The reaction Zr(OCH3)2* + F* + Si(CH3)3(OCH3)(g) → Zr(OCH3)3* + SiF(CH3)3(g) at a top Zr atom (originally bonded to 6 F; already out on the surface, 6.4 Å from its lattice site) on fluorinated monoclinic ZrO2(-111), with 18.0 F per nm² (in a rebuilt form of the surface, 1.33 nm² cell) was studied in HSE06-D3(BJ)//r²SCAN+rVV10 (remark: not checked against measurements; includes a rearrangement of the surface; the surface has many rebuilt forms, and lower ones may exist; the surface is metastable, as it has a lower form), where its reaction energy ΔE for taking up the ligand equals -0.32 eV.